Task: estimate the DFT (PBEsol) result for neutral interstitial Li (Li_i) in Si5C3 (space group P3m1) (32-atom cell, Si-rich).
Answer: defect formation enthalpy ΔHf 0.12 eV